Simulation summary

With AM05, we obtain for Fe3GaSi2 in P6/mmm (ε_biax = +1.6% in the (0001) plane) a density of electronic states g(E) within roughly 0.4 eV on either side of the Fermi level of 0.584 states/eV per atom and a largest atomic spin magnetic moment of 1.547 μB.

Calculations on HfZr5Rh4Cu2 in I4mm with r2SCAN-L yield a density of electronic states g(E) within roughly 0.4 eV on either side of the Fermi level of 0.853 states/eV per atom.

Calculations on HfMo3S6Te2 in P3m1 with rVV10 yield a density of electronic states g(E) within roughly 0.4 eV on either side of the Fermi level of 0.214 states/eV per atom, an isotropic shear modulus μ (Hill approximation) of 25.79 GPa, a polycrystalline Young's modulus (Hill) of 66.03 GPa, a C11 of 153.0 GPa, a C12 of 50.38 GPa and a C13 of 13.51 GPa.

With r2SCAN+rVV10, we obtain for HfW3Se7Te in P3m1 a density of electronic states g(E) within roughly 0.4 eV on either side of the Fermi level of 0.133 states/eV per atom.

With HSE12s+SOC, we obtain for Ti4TaWAl6 in C2/m a density of electronic states g(E) within roughly 0.4 eV on either side of the Fermi level of 0.505 states/eV per atom and a mixing energy relative to Ti2TaAl3 and Ti2WAl3 in the Cmmm structure of 7.411 meV atom⁻¹.

Calculations on In3VNi2Se6 in P-62m with DFT-LDA yield a density of electronic states g(E) within roughly 0.4 eV on either side of the Fermi level of 0.701 states/eV per atom.

Calculations on CaZn2GaAl in C2 with BEEF-vdW yield a density of electronic states g(E) within roughly 0.4 eV on either side of the Fermi level of 0.356 states/eV per atom.

Calculations on V5NbC2N4 in Amm2 with DFT (PBEsol) yield a density of electronic states g(E) within roughly 0.4 eV on either side of the Fermi level of 0.358 states/eV per atom, an isotropic shear modulus μ (Hill approximation) of 153.9 GPa, a polycrystalline Young's modulus (Hill) of 392.8 GPa, a Hill-averaged Poisson ratio of 0.276, a longitudinal sound velocity v_l (polycrystalline) of 8.925 km s⁻¹ and a S-wave velocity of the polycrystalline material of 4.966 km s⁻¹.

Calculations on RhTeS2 in C2/m with DFT (PBEsol) yield a density of electronic states g(E) within roughly 0.4 eV on either side of the Fermi level of 0.335 states/eV per atom.

With DFT (PBEsol), we obtain for In4B2As3Sb3 in P3m1 a density of electronic states g(E) within roughly 0.4 eV on either side of the Fermi level of 0.207 states/eV per atom, an isotropic shear modulus μ (Hill approximation) of 14.14 GPa, a polycrystalline Young's modulus (Hill) of 38.99 GPa, a C11 of 61.10 GPa, a C12 of 47.84 GPa and a C13 of 39.36 GPa.

Calculations on ZrTaV10 in C2/m with DFT (PBEsol) yield a density of electronic states g(E) within roughly 0.4 eV on either side of the Fermi level of 1.598 states/eV per atom, an isotropic shear modulus μ (Hill approximation) of 24.31 GPa, a polycrystalline Young's modulus (Hill) of 69.73 GPa, a Hill-averaged Poisson ratio of 0.434, a longitudinal sound velocity v_l (polycrystalline) of 5.225 km s⁻¹ and a S-wave velocity of the polycrystalline material of 1.779 km s⁻¹.

With HSE06 hybrid DFT, we obtain for HfV2Rh9 in P-3m1 (ε_biax = -0.8% in the (0001) plane) a density of electronic states g(E) within roughly 0.4 eV on either side of the Fermi level of 0.420 states/eV per atom, a strain-induced change in total energy of 3.491 meV atom⁻¹ and a mean in-plane normal stress in the tension-positive convention of -5.108 GPa.